Formula & Space group & Functional & Result \\
\hline
ZrTi2Si & P4/mmm & r²SCAN & density 5.06 g/cm³; energy above competing phases 32 meV/atom; cohesive energy 5.53 eV/atom; states at Fermi level 0.63 per eV per atom \\
Mn3Al & Pm-3m & r²SCAN & calculated band gap 0.0 eV \\
Ga2B & C2/c & r²SCAN & formation energy 0.1 eV per atom \\
Co2Au2O5 & Cm & r2SCAN+U & formation energy -0.6 eV per atom \\